Ge-doped Zn2SnO4 (P4122) with 6.25% of the Sn sites substituted (7.7×10²⁰ cm⁻³), neutral dopants arranged periodically, fixed undoped r2SCAN cell, without spin-orbit interaction / TASK on r2SCAN geometries (remark: the same calculation in HSE06 missed its lab check) / computed change in the band gap on doping (between the host-like band edges): -0.008 eV
cubic gallium(III) arsenide, Zn-vacancy pair (Zn(Ga)–Vac(As)), spin state with total moment 0 μB for defect charge +2 and 1 μB for defect charge +1 / DFT (r2SCAN) (remark: one charge is never the lowest (negative U); such energies were too low in their lab check) / vertical emission energy if radiative (electron capture at charge +2): 0.36 eV / vertical photoionization energy (hole release from charge +2): 0.60 eV
gaseous SnH(NH2), name: amidohydridotin / binary-encounter-Bethe (BEB) theory on G0W0 levels//ωB97X-D3(BJ) (remark: not checked against measurements) / total electron-impact ionization cross section at 10 eV: 0.370 Å² / total electron-impact ionization cross section at 12 eV: 1.21 Å² / total electron-impact ionization cross section at 15 eV: 2.54 Å² / total electron-impact ionization cross section at 20 eV: 4.45 Å² / total electron-impact ionization cross section at 30 eV: 6.66 Å² / total electron-impact ionization cross section at 50 eV: 7.96 Å²
monoclinic zirconium oxide, Nb-vacancy pair (Nb(Zr)–Vac(O)), charge 0, spin 1/2, on the O site with 4 Zr at a mean 2.21 Å, about C1 symmetry, nucleus: O with 1 Nb at 2.04 Å and 2 Zr at 2.07 to 2.14 Å, 2.04 Å from the atom with the most spin / DD-PBE0 on HSE06 geometries (remark: the sign means little, as η is near 1) / quadrupole coupling eQVzz/h of ¹⁷O: -1.45 MHz
amorphous SiO2 surface with OSiMe3 and OH densities of 2.1 and 2.1 nm⁻², respectively, O atom (in O2; bonded to O, and to C of the surface) of reacted O2 (turned into CH3O2 (with CH3 from the slab, on Si)), at a coverage of 0.69/nm² / PBEsol ΔSCF on r2SCAN+rVV10 geometries (remark: its lab check passed, but had no case like this; one small patch, and a learned potential made the glass; the surface is metastable, as it has a lower form; other products may be lower; less sure, as electrons probably drifted into a level that the hole pulls down) / core-level O 1s binding energy (from the vacuum level of the adsorbate-free surface, calibrated to one measured line): 538.56 eV / core-level O 1s binding-energy shift (relative to the substrate's own line): 1.02 eV
a 6-atom Ta cluster on bare β-Si3N4(0001), lowest flat-lying form / r2SCAN+rVV10 (remark: the surface is metastable, as it has a lower form; the flat form isn't level) / shortest Ta-Ta distance within the cluster: 2.53 Å / shortest distance to a surface N atom: 1.91 Å / net Bader charge on the cluster: 4.68 e / net Hirshfeld spin moment on the cluster: 3.7 μB / adhesion energy against the free cluster frozen in this shape (positive if bound): 26.93 eV
association complex formed by MoBr4 and SiH2Cl2 in the gas phase before they exchange ligands to yield MoHBr3 and SiHBrCl2, in the S = 1 spin state / PW6B95-D3(BJ)//ωB97X-D3(BJ) (remark: not checked against measurements) / enthalpy at 298 K relative to the separated reactants: -12.7 kJ/mol
amorphous In-Ga-Zn-O (In:Ga:Zn = 1:3:6), Ga atom (bonded to 4 O; 2.89 Å from the defect) at interstitial H (charge +1; as a hydroxyl; nearest metals Ga at 2.2 Å, Zn at 2.3 Å, Zn at 2.3 Å, Zn at 2.7 Å and Zn at 2.8 Å) / HSE06 on r2SCAN geometries (remark: such values missed their lab check; a learned potential made the glass; includes a lasting rearrangement of the glass) / quadrupole coupling C_Q of ⁷¹Ga: -26.3 MHz
amorphous In-Ga-Zn oxide (In:Ga:Zn = 2:1:1), O atom (neighbours Ga at 1.86 Å (which has 4 O), Ga at 1.98 Å (5 O), In at 2.19 Å (6 O)), defect-free, quenched sample 6, 1 eV broadening, energy scale calibrated to ZnO's measured peak / r2SCAN with a full core hole (remark: not checked against measurements; a learned potential made the glass) / peak cross-section of the O K-edge absorption (1st of 3 peaks): 1.32 Mb / peak cross-section of the O K-edge absorption (2nd of 3 peaks): 0.63 Mb / peak cross-section of the O K-edge absorption (3rd of 3 peaks): 0.45 Mb
H-free amorphous silicon oxycarbide with 9 at.% C (Si42C10O64 model), reaction Si-C + HCl → Si-Cl + H-C of one molecule with one Si-C bond, attack at Si bearing 2 O and 2 C, at one 1.97 Å bond selected for a low-energy TS, leaving C attached to 4 Si with its other bonds at 84°, 104° and 129° to this one / r2SCAN+rVV10 (remark: the glass is a bond-switching model) / zero-point correction to the energy of the molecule beside the bond before it reacts (relative to the free gas and the empty glass): 0.05 eV / zero-point correction to the transition-state energy (relative to the free gas and the empty glass): -0.01 eV / zero-point correction to the reaction energy (from the free gas and the empty glass): 0.16 eV
gaseous GeMe2F2, name: difluorodimethylgermane / G0W0@ωB97X-D3(BJ)//ωB97X-D3(BJ) / binding energy of occupied level 1 (counted from the highest, with levels of like energy grouped): 11.6 eV / binding energy of occupied level 2 (counted from the highest, with levels of like energy grouped): 13.4 eV / binding energy of occupied level 3 (counted from the highest, with levels of like energy grouped): 14.2 eV / binding energy of occupied level 4 (counted from the highest, with levels of like energy grouped): 14.6 eV / binding energy of occupied level 5 (counted from the highest, with levels of like energy grouped): 14.9 eV / binding energy of occupied level 6 (counted from the highest, with levels of like energy grouped): 15.0 eV
a-In-Ga-O (cation ratio In:Ga = 1:1), Ga atom (bonded to 4 O; 3.43 Å from the defect) at an O vacancy (charge 0; the missing O was bonded to 3 Ga; nearest metals Ga at 1.5 Å, Ga at 1.6 Å, Ga at 2.4 Å, In at 3.4 Å and Ga at 3.4 Å) / HSE06 on r2SCAN geometries (remark: such values missed their lab check; a learned potential made the glass) / quadrupole coupling C_Q of ⁷¹Ga: 15.2 MHz
Si on Al's site near the interface of Al2O3 on Si(001), 3.6 Å into the amorphous Al2O3 from interface 2, the lower (001) face of Si against Al2O3, at a site bonded to 4 O, Fermi level at the VBM of Si, against Si and fcc Al / DFT (r2SCAN) (remark: one site in one model; includes a wider rearrangement of the stack; not checked against measurements) / formation energy (charge +1): -0.24 eV
Dy2O3 [Ia-3], Br on O's site / hybrid DFT (HSE06) (remark: a lower state may be missing; the host's gap may be too narrow; this method missed its lab check; 4f levels left out) / transition level above valence band (+1/0): 4.74 eV / transition level below conduction band (+1/0): 0.73 eV
amorphous In-Ga-Zn-O (In:Ga:Zn = 2:1:3), Zn atom (bonded to 4 O; 3.95 Å from the defect) at interstitial H (charge -1; as a hydroxyl; nearest metals Zn at 2.4 Å, Zn at 2.5 Å, Ga at 2.5 Å, In at 2.8 Å and Ga at 3.0 Å) / LAK on r2SCAN geometries (remark: such values missed their lab check; a learned potential made the glass; metals trap two of the electrons, and in HSE06 such forms are almost never as stable as charge +1; includes a lasting rearrangement of the glass) / quadrupole coupling C_Q of ⁶⁷Zn: 19.1 MHz
amorphous HfO2 with 6.7 OH per nm², etch step *Hf + *OH + HF(g) + NH3(g) → *Hf-F + H2O(g) + NH3(g) (HF turning OH into H2O, with NH3 as the proton's relay), 1.19 nm² cell / RPBE//r2SCAN+rVV10 (remark: not checked against measurements; one patch of a glass that a learned potential made; the product is barely a minimum) / reaction energy (from the separated reactants to the adsorbed products, before desorption): -1.02 eV
isolated slab of 4 cation layers cleaved from bulk brookite TiO2 parallel to (210), indexing cell 9.2 Å × 5.4 Å × 5.1 Å, H2O uptake of 4 per 73 Å² per side / PBEsol on r2SCAN+rVV10 geometries (remark: the same calculation in r2SCAN+rVV10 missed its lab check) / surface energy (mean of both faces, relative to the crystal and free H2O at 0 K): -0.19 J/m² / energy change from the bare film (per H2O taken up, negative if favorable): -1.113 eV
otherwise clean (10-10)-oriented GaN surface, reaction NH3(g) + Cl* → NH2* + HCl(g) (exchange with a surface group; the molecule's H atom bonds to the surface group's Cl atom, and the rest of the molecule stays on the surface) at a surface Ga atom, adjacent N-H group, surface supercell of 1.32 nm² / HSE06-D3(BJ)//r2SCAN+rVV10 (remark: not checked against measurements) / adsorption energy before reaction (negative if bound): -1.89 eV / reaction energy (from the separated reactants to the separated products): 1.55 eV / reaction energy (from the separated reactants to the adsorbed products, before desorption): 0.90 eV / desorption energy of the gaseous product: 0.65 eV
the gas-phase ligand exchange AlH(C2H5)2 + SiH4 → AlH2(C2H5) + SiH3CH2CH3 / transition-state theory with Eckart tunneling on PBE0-D3(BJ)//ωB97X-D3(BJ) (remark: not checked against measurements) / log10 of the rate constant in cm³ molecule⁻¹ s⁻¹ (100 °C, high-pressure limit): -24.9 / log10 of the rate constant in cm³ molecule⁻¹ s⁻¹ (200 °C, high-pressure limit): -22.7 / log10 of the rate constant in cm³ molecule⁻¹ s⁻¹ (300 °C, high-pressure limit): -21.1 / log10 of the rate constant in cm³ molecule⁻¹ s⁻¹ (400 °C, high-pressure limit): -20.0
bare θ-TaN(0001), ending in Ta, surface Ta atom (bonded to H and 3 N; level with the adsorbate-free surface's top heavy atom) beside reacted acetic acid (split into C2H3O (on Ta), O (on Ta) and H (on Ta)), coverage 1.12 per nm² / r2SCAN on r2SCAN+rVV10 geometries (remark: the surface is metastable, as it has a lower form; other products may be lower) / Bader charge of Ta (ground state): 0.96 e / Bader charge of Ta (with the core hole, counting its charge): 0.27 e
rock-salt magnesia, substitutional Na on the Mg site (Na(Mg)), charge 0, spin 1/2, about Cs symmetry, nucleus: O with 6 Mg at 2.09 to 2.13 Å, 2.9 Å from the atom with the most spin, mean of 2 alike / hybrid DFT (HSE06) (remark: HSE06, which gave the structure, may spread the hole too far; its structure isn't quite that of the measured centre) / principal ¹⁷O hyperfine value (smallest in size): 5.08 MHz / principal ¹⁷O hyperfine value (middle in size): 5.12 MHz / principal ¹⁷O hyperfine value (largest in size): -17.3 MHz / core-polarization part of the isotropic ¹⁷O hyperfine coupling: 6.18 MHz
Ca,Mo-codoped polar orthorhombic HfO2 (Pca2₁) with 3.12% Ca and 3.12% Mo on the cation sites, fully relaxed Hf30CaMoO64 supercell, one special quasi-random structure / DFT (r2SCAN) (remark: not checked against measurements) / mean optical permittivity: 4.81
amorphous Ga-Zn oxide (Ga:Zn = 2:1), O atom (bonded to 1 Ga and 2 Zn; to 1 Ga and 3 Zn without the defect; 2.80 Å from the defect) at an O vacancy holding one H (charge -1; as H on metal; the missing O was bonded to 2 Ga and 1 Zn; nearest metals Zn at 1.8 Å, Ga at 1.8 Å, Ga at 2.4 Å, Ga at 3.0 Å and Ga at 3.2 Å) / HSE06 on r2SCAN geometries (remark: such values missed their lab check; a learned potential made the glass; it may ionize in a larger cell; metals trap two of the electrons) / quadrupole coupling C_Q of ¹⁷O: 4.25 MHz
aqueous cleavage of the Si-N bond of Si(OPO(OH)2)(OH)2-NHSiH3 (a cluster model of nitride in phosphoric acid) by H2F3⁻, 1 M etchant, 3 more waters treated explicitly, associative channel / B3LYP-D4/C-PCM (remark: this method missed its lab check; ωB97M-V's Si-N barriers are far below those from measured etch rates) / Gibbs energy rise at 25 °C (between the two points that set ωB97M-V's barrier): 30.9 kJ/mol